DFT-r2SCAN run on Hf8C2N3 in C2/m, (100) surface, 10.5 Å film finished: theoretical energy band gap = 0.0 eV
DFT-PBEsol run on FePt₂Zn in P4/mmm, No. 123 finished: theoretical energy band gap = 0.0 eV
DFT-r2SCAN run on L12 Mn₃Sb (111) surface, 6.5 Å film finished: theoretical energy band gap = 0.0 eV
BEEF-vdW run on Ir₄CoAl₅ (110) surface in P4/mmm, No. 123, 4.2 Å film finished: theoretical energy band gap = 0.0 eV
HSE06+D3 run on HfZrTiSe₆ in P312, No. 149 finished: theoretical energy band gap = 0.7 eV
HSE12 run on BaCrO₄ (110) surface in I4₁/amd, No. 141, 5.6 Å film finished: theoretical energy band gap = 4.8 eV [experimental value: bulk BaCrO4 (Pnma): band gap = 2.63 eV]
HSEsol run on β-PbO₂ (110) surface, 3.5 Å film finished: theoretical energy band gap = 0.0 eV [experimental value: bulk PbO2 (β, P42/mnm): optical gap = 1.7 eV]
DFT-PBEsol run on Nb₂V₃Mo₂ (101̄1) surface in R3̄m, No. 166, 11.2 Å film finished: theoretical energy band gap = 0.0 eV
N12 run on Lu₂O₃ in R3̄c, No. 167 finished: theoretical energy band gap = 4.5 eV [experimental value: Lu2O3 (cubic, Ia-3): band gap = 5.8 eV]
DFT-HSE06 run on Cs₄Sn₂BrCl₃I₄ in C2/m, No. 12 finished: theoretical energy band gap = 2.1 eV
HSE12 run on Zr₃Pd₄P₂As₂ in I4̄2m, No. 121 finished: theoretical energy band gap = 0.9 eV
optB88-vdW run on Sr₂Mg₂AgAu₃Zn₂ in C2, No. 5 finished: theoretical energy band gap = 0.0 eV